Simulation summary

Within the learned potential PET-MAD, at its own relaxed structure and not DFT's, BaCaPd2O5 in P-1 is found to have a volume after relaxation with a machine learning potential of 15.59 A^3/atom, a formation energy from a machine learning potential at its own optimized geometries of -1.724 eV atom⁻¹ and a formation energy with respect to competing phases, with relaxations and energies from the same ML interatomic potential of 87 meV per atom.
Within the learned potential PET-OMATPES, at its own relaxed structure and not DFT's, U2Ni3Ir in P63/mmc is found to have a volume after relaxation with a machine learning potential of 15.22 A^3/atom, a formation energy from a machine learning potential at its own optimized geometries of -0.356 eV atom⁻¹ and a formation energy with respect to competing phases, with relaxations and energies from the same ML interatomic potential of 44 meV per atom.